Ga3BN2P2 in #115 (fixed Al3BN2P2 cell) was studied in HSE06 hybrid DFT, where its theoretical minimum direct energy gap equals 1.165 eV.

Na2PbSnCl6 in #146 (-2% strain applied along the [0001] axis) was studied in r²SCAN+D3(BJ), where its theoretical minimum direct energy gap equals 3.921 eV.

Ag6Zn in #12 was studied in r2SCAN meta-GGA, where its theoretical density equals 10.05 g/cm³, its average nearest-neighbour interatomic distance equals 2.838 Å, its lattice constant a equals 9.090 Å, its unit cell dimension b equals 4.094 Å, its cell length c equals 6.385 Å and its β (conventional cell) equals 97.59 deg.

Within r2SCAN meta-GGA, Au2CuAl in #123 (fixed Pt2CuAl cell) is found to have an electronic density of states near the Fermi level (within about 0.2 eV) of 0.262 states/eV per atom, an average Fermi velocity of 11.63 10⁵ m/s, a directionally averaged bare plasma frequency of 8.793 eV, a basal-plane Drude plasma energy ħω_p of 8.762 eV, a c-axis Drude plasma frequency of 8.854 eV and a ρ × λ (directional average) of 8.018 10⁻¹⁶ Ω m².

Within HSE06+D3, SeS in #1 (+3% biaxial (010) strain at constant perpendicular cell length) is found to have a lowest q = 0 optical phonon frequency ν_opt (minus sign if imaginary) of 51.36 cm⁻¹.

Sc3SiC in Pm-3m was studied in SevenNet-l3i5 (machine-learned potential), where its isotropic aggregate V_P equals 7.688 km/s, its aggregate shear-wave velocity V_S equals 4.329 km/s and its elastic-constant Debye temperature T_D equals 551.9 K.

ordered Ni3Sb0.5As0.5 in #65 was studied in PBEsol+SOC, where its theoretical VBM–CBM gap equals 0.0 eV.

Within DD-RSH-CAM, RbAuICl in Cm (on the lattice of KAuICl) is found to have a theoretical minimum direct energy gap of 6.497 eV.

Within SevenNet-0 (machine-learned potential), Zr4Au3In in #123 (remark: without LO-TO splitting) is found to have a highest Γ-point phonon frequency of 165 cm⁻¹.

CdAlInSeTe3 in #1 was studied in DFT (PBEsol), where its isotropic aggregate V_P equals 3.056 km/s, its aggregate shear-wave velocity V_S equals 1.730 km/s and its elastic-constant Debye temperature T_D equals 181.7 K.

Ba4BiTe2I in #139 was studied in TPSS (remark: doubtful), where its electron effective mass equals 0.33 m₀.

Within SevenNet-0 (machine-learned potential), BaRh2Ga3 in #191 is found to have a G_Hill of 21.48 GPa, a Hill-averaged Young's modulus of 59.52 GPa, an elastic tensor component C11 of 99.38 GPa, an elastic tensor component C12 of 64.42 GPa, an elastic tensor component C13 of 94.00 GPa and an elastic tensor component C33 of 149.7 GPa.